Calculations on SiClF$_3$ on Ni-terminated δ-Ni$_2$Si(100), axes b < a < c with r2SCAN+rVV10//rev-vdW-DF2 (remark: the same calculation in rev-vdW-DF2 missed its lab check on binding energies) yield an adsorption free energy in the harmonic approximation at 200 °C and 10 Pa of 0.53 eV, an adsorption free energy in the harmonic approximation at 300 °C and 10 Pa of 0.77 eV and an adsorption free energy in the harmonic approximation at 400 °C and 10 Pa of 1.00 eV. With harmonic free energies on r2SCAN+rVV10//rev-vdW-DF2, we obtain for an adlayer of NH$_3$ on the Si-terminated (110) surface of Mo$_5$Si$_3$ (1.01 nm² surface supercell) (remark: not checked against measurements; rough, and ignores reactions) an equilibrium coverage at 200 °C and 10 Pa NH$_3$ of 0.0 per nm², an equilibrium coverage at 300 °C and 10 Pa NH$_3$ of 0.0 per nm² and an equilibrium coverage at 400 °C and 10 Pa NH$_3$ of 0.0 per nm². With r2SCAN+rVV10, we obtain for HfO$_2$ (T phase, P42/nmc symmetry) (pinned to the (111) surface mesh of the polar phase at -1% biaxial strain, own lowest-energy film orientation) a mean Z* of Hf of 5.28 e and a mean Z* of O of -2.64 e. Calculations on a Ga atom (bonded to 4 O; 2.78 Å from the defect) at interstitial H (charge +1; as a hydroxyl; nearest metals Ga at 2.4 Å, Zn at 2.7 Å, In at 2.7 Å, Ga at 2.8 Å and In at 3.0 Å) in amorphous In-Ga-Zn oxide (In:Ga:Zn = 1:2:1) with LAK on r2SCAN geometries (remark: such values missed their lab check; a learned potential made the glass) yield a ⁷¹Ga quadrupolar coupling constant C_Q of 14.3 MHz. With HSE06, we obtain for a Ge atom (bonded to 4 Si at 2.35 to 2.39 Å; 2.7 Å into the Si0.75Ge0.25 from the interface) in a stack of nitrided SiO2 on Si0.75Ge0.25(110) strained to Si (remark: one small model of the interface) a q$_{IAO}$(Ge) in the ground state of -0.12 e. Calculations on an O atom (bonded to 1 In and 2 Ga; 2.91 Å from the defect) at interstitial H (charge -1; as H on metal; nearest metals Ga at 1.7 Å, Zn at 1.7 Å, Ga at 3.0 Å, In at 3.3 Å and Ga at 3.4 Å) in InGaZnO$_4$ with an amorphous structure with r2SCAN (remark: not checked against measurements; a learned potential made the glass; the structure isn't a minimum in HSE06; usually not the lowest form at this charge; without the cell's charged background, about 0.2 eV higher per unit of positive charge; with the core hole its sign may differ) yield a ΔE$_B$(O 1s, initial state) with respect to the pristine-film O average of 0.23 eV and an initial-state contribution to the O 1s binding energy shift, referenced to the same atom with no defect present of 0.17 eV. Calculations on substitutional Bi (W site) at the 1/2⟨111⟩ dislocation of screw character in W (tungsten) in No. 229 (b = 1/2⟨111⟩, ξ ∥ ⟨111⟩, defect repeated periodically every 8.2 Å along the line) with PBEsol yield a distance between Bi and its closest neighboring atom at the core of 2.75 Å, a Löwdin atomic charge of Bi at the dislocation core of 0.03 e, a lowest-energy site to core center distance of 1.5 Å and a percentage excess in Voronoi volume at its preferred site in the pristine core of 3.4 %. Calculations on layer-doped Pca21 HfO$_2$ (Y cation fraction 12.5%, adjacent cation planes parallel to the ab plane filled in succession, charge compensated by vacancies on 3.12% of the O sublattice) (no applied stress or strain, modeled with a Hf$_{28}$Y$_4$O$_{62}$ cell) with HSE06 (remark: not checked against measurements; a more distorted form of the stress-free polar phase is lower) yield a bulk modulus K (VRH) of 209 GPa and a G$_H$ of 103 GPa. Calculations on I at the S position in 2H-molybdenum disulfide (Δμ$_i$ = 0 for all elements, relative to the elemental phases) with rev-vdW-DF2 with HSE06 band edges (remark: not converged with the cell's size; not checked against measurements) yield an E$_{form}$ (E$_F$ at midgap) of 2.18 eV and a preferred defect charge q with the electron chemical potential at mid-gap of 1 e. Calculations on the reaction CoCp(CO)2* → CoCp(CO)* + CO* on Al/Co-terminated CoAl(110) with harmonic transition-state theory on optB88-vdW//rev-vdW-DF2 (remark: the same calculation in rev-vdW-DF2 missed its lab check on barriers; the program warned about an electronic state; it probably has a faster way to split) yield a log10(k$_f$/s⁻¹) at 200 °C of 12.0, a log10(k$_f$/s⁻¹) at 300 °C of 12.0, a log10(k$_f$/s⁻¹) at 400 °C of 12.1, a log10 of the reverse rate coefficient in s⁻¹ per surface site at 300 °C, for unit coverages of the reacting species of 5.4 and a log10 of the reactive sticking coefficient at 300 °C of 0.0. Calculations on a Zn atom (bonded to 4 O; 3.87 Å from the defect) at interstitial H (charge -1; as a hydroxyl; nearest metals Ga at 2.4 Å, Zn at 2.4 Å, Zn at 2.7 Å, Zn at 3.1 Å and Zn at 3.2 Å) in amorphous Ga-Zn oxide (Ga:Zn = 1:1) with r2SCAN (remark: not checked against measurements; a learned potential made the glass; metals trap two of the electrons, and in HSE06 such forms are almost never as stable as charge +1; includes a lasting rearrangement of the glass; without the cell's charged background, about 0.2 eV higher per unit of positive charge; with the core hole its sign may differ) yield a ΔE$_B$(Zn 1s, initial state) with respect to the pristine-film Zn average of -0.55 eV and an initial-state contribution to the Zn 1s binding energy shift, referenced to the same atom with no defect present of -0.01 eV. Calculations on the reaction O-H* + SiMe3Cl → O-SiMe3* + HCl (SiMe3Cl = chlorotrimethylsilane) on model SiOCH: methylated a-SiO$_2$, 2.8 Si-CH$_3$ nm⁻², 1.4 OH nm⁻² (surface cell area 1.45 nm², p = 10 Pa) with transition-state theory on optB88-vdW//r2SCAN+rVV10 (remark: not checked against measurements; one patch of a glass that a learned potential made; the slab may have a lower form) yield an Arrhenius activation energy for desorption of the gaseous product at 250 °C of 0.33 eV and a log10 k in s⁻¹ for the product desorption step at 250 °C of 11.7. With transition-state theory on optB88-vdW//r2SCAN+rVV10, we obtain for MoO2Cl2 adsorbed on a full inhibitor layer of methoxytrimethylsilane (bound by SiMe3(OMe) → SiC4H11O* + ½ H2; 2.6 per nm²) on bare Mo(110) surface (surface cell area 1.54 nm², p = 10 Pa) (remark: not checked against measurements; with estimated vibrations) a log10(equilibrium coverage) of the molecularly adsorbed species at 400 °C, as a fraction of sites and with reactions neglected of 0.0. Calculations on the gas-phase reaction HfFCl3 → HfFCl2 + Cl with a collision-limit estimate on ωB97M-V//PBE0-D3(BJ) (remark: not checked against measurements) yield a log10 of the upper limit to the high-pressure-limit rate constant (s⁻¹) at 200 °C of -38.7, a log10 of the upper limit to the high-pressure-limit rate constant (s⁻¹) at 300 °C of -29.0 and a log10 of the upper limit to the high-pressure-limit rate constant (s⁻¹) at 400 °C of -22.1. Calculations on the first intermediate in the aqueous cleavage of the Si-H bond of Si(GeH3)2(SiH3)-H (a cluster model of SiGe) by OH⁻ (3 further explicit waters, etchant at 1 mol/L, associative path; at this point: adduct) with ωB97M-V/SMD//B3LYP-D4 yield a Si–H(leaving group) Wiberg bond index of 0.91, an IAO partial charge of the central Si of 0.54 e, an IAO partial charge of the leaving hydrogen atom of -0.14 e and a WBI of the newly formed Si–O bond of 0.50. With rev-vdW-DF2//r2SCAN+rVV10, we obtain for the reaction N-H* + SiMe(NMe2)3 → N-SiMe(NMe2)2* + HNMe2 (SiMe(NMe2)3 = tris(dimethylamino)(methyl)silane) on a-Si$_3$N$_4$ with 4.3 NH$_2$/nm² and 4.3 NH/nm² (1.16 nm² surface unit cell) (remark: r2SCAN+rVV10 missed its lab check on barriers; its edge-sharing tetrahedra may be unusually reactive; one patch of a glass that a learned potential made; the slab has a lower form) an activation energy from the adsorbed state of 1.48 eV and an apparent activation energy relative to the separated reactants of 0.78 eV.